When rhombohedral indium gallium aluminum arsenide InGaAl5As7 [R3m, No. 160] (keeping the InGaAl5P7 lattice) is calculated with DFT-PBEsol, the bulk modulus is 108 GPa.
We ran MACE-MPA-0+D3(BJ) (machine-learned potential) on rhombohedral Sr3SiN3 [R-3, No. 148] and found that its formation energy is -1.07 eV per atom.
We ran DFT-PBEsol on Li4HF3 [Pm-3m] (-0.75% uniaxial strain along [111]) and found that its volume is 8.0 Å³ per atom.
When Pt5CuP [P4/mmm] is calculated with DFT-r2SCAN, the lattice constant a is 3.874 Å, the lattice constant c is 6.933 Å, the density is 17.08 g/cm³, the mean distance to the nearest neighbour is 2.515 Å, the shortest distance from Cu to its first shell of neighbours is 2.739 Å and the longest distance from Cu to its first shell of neighbours is 2.788 Å.
When orthorhombic calcium mercury germanide CaHgGe [Pnma, No. 62] is calculated with DFT-r2SCAN, the volume is 23.3 Å³ per atom.
When Ti2Te [P63/mmc] is calculated with DFT-PBEsol, the volume is 19.4 Å³ per atom.
When CsLiHgF6 [P-31c] is calculated with DFT-r2SCAN, the density is 4.510 g/cm³, the mean distance to the nearest neighbour is 2.128 Å, the lattice constant a is 5.422 Å and the lattice constant c is 13.14 Å.
When monoclinic Co-Pd-Ni compound Co3PdNi4 [C2/m, No. 12] is calculated with DFT-PBEsol, the density of states within about 0.2 eV of the Fermi level is 1.131 states/eV per atom, the spin polarisation near the Fermi level is -72.08 % and the largest spin moment on one atom is 1.724 μB.
We ran r²SCAN+D3(BJ)+SOC on trigonal niobium vanadium carbide NbV5C3 [P31m, No. 157] and found that its volume is 11.2 Å³ per atom.
We ran SevenNet-0 (machine-learned potential) on cubic Hf2Zr6ON [Fm-3m, No. 225] (-0.5% strain applied along the [110] axis) and found that its energy relative to the unstrained cell is 0.166 meV/atom and its uniaxial stress, positive in tension is -0.571 GPa.
We ran DFT (LDA) on LiFeI4 [P2/m] and found that its magnetic moment is 0.71 μB per atom.
We ran TPSS on Rb2TaSBr5 [I4mm] (remark: doubtful) and found that its hole mass (harmonic mean over directions) is 1.456 m_e.